Si: silicon with 2 O and 1 Si added, structure a44df0 | PBEsol | ΔE vs. initial structure 0.48 eV
TiN: the TiN(001) surface with 1 N and 4 O added, structure 0e962f | PBEsol | ΔE vs. initial structure -7.14 eV